First-principles data

non-crystalline HfO2 with an areal fluorine density of 6.7 atoms nm⁻², reaction SiMe3(NMe2) → SiMe3* + NMe2* (SiMe3(NMe2) = (dimethylamino)trimethylsilane), 1.19 nm² of surface per supercell; HSE06-D3(BJ)//r2SCAN+rVV10 (remark: not checked against measurements; one patch of a glass that a learned potential made; the slab has a lower form); reaction energy (from the separated reactants to the adsorbed products) -1.27 eV
fragmentation SiBr2CH3(a) → CH3(a) + SiBr2(a) on (210)-oriented TiSi with silicon termination (axis convention b < c < a); optB88-vdW//rev-vdW-DF2 (remark: the same calculation in rev-vdW-DF2 missed its lab check); activation barrier from the adsorbed reactant 1.40 eV
wurtzite Al0.75Sc0.25N with O on 6.25% of the anion sites and compensating vacancies on 2.08% of the cation sites, (0001) film at 0% biaxial strain, one quasi-random Al35Sc12N45O3 cell; PBEsol (remark: not checked against measurements); lattice constant a 3.228 Å; lattice constant c 4.994 Å
C6H5O⁻ binding to [Al(H2O)6]³⁺ in water (giving [Al(C6H5O)(H2O)5]²⁺ + H2O), ligand, in any protonation state: phenolate; DLPNO-CCSD(T)/CBS//B3LYP-D4 plus ωB97M-V/SMD solvation with no outer waters (remark: the same calculation in ωB97M-V/SMD missed its lab check; the method's mean absolute error on like measurements is 9.5 log units); log10 of the binding constant at 25 °C 16.7
an isolated pair of neutral Na and Sn atoms, lowest electronic state found, relative to the separate atoms; scalar-relativistic ωB97M-V (remark: not checked against measurements); interaction energy (1.2 Å apart) 40.59 eV; interaction energy (1.3 Å apart) 27.04 eV; interaction energy (1.4 Å apart) 18.43 eV; interaction energy (1.5 Å apart) 12.78 eV; interaction energy (1.6 Å apart) 8.936 eV; interaction energy (1.8 Å apart) 4.236 eV
diamond cubic silicon (Fd-3m, #227), S_Si-C_i complex, charge +1, spin 1/2, about Cs symmetry, nucleus: C with 1 S at 1.74 Å and 2 Si at 1.89 Å, part of the defect and with the most spin; r2SCAN on HSE06 geometries (remark: in a test radical the isotropic part was over 25% off the all-electron value); isotropic ¹³C hyperfine coupling a 82.6 MHz; axial ¹³C hyperfine coupling b (A∥ = a + 2b) 40.7 MHz
SiMe2(NMe2)2 adsorbed on bare Ta(110), undissociated, 0.81 molecules/nm²; r2SCAN+rVV10 (remark: at best metastable, as a reacted form is lower in r2SCAN+rVV10); deformation energy of the surface 0.59 eV; deformation energy of the adsorbate 0.88 eV; interaction energy of the deformed adsorbate and surface -3.24 eV; nonlocal dispersion term of the adsorption energy -0.84 eV
glassy InGaZnO4, O atom (neighbours Zn at 1.89 Å (which has 4 O), Ga at 1.97 Å (4 O), In at 2.37 Å (6 O), In at 2.37 Å (6 O); 1.89 Å from the defect) at an O vacancy (charge 0; the missing O was bonded to 1 In and 2 Ga; nearest metals Ga at 1.6 Å, Ga at 1.8 Å, In at 2.3 Å, Zn at 2.9 Å and Zn at 3.0 Å); LAK on r2SCAN geometries (remark: such values missed their lab check; a learned potential made the glass); quadrupole coupling C_Q of ¹⁷O -2.27 MHz; field-gradient asymmetry η 0.70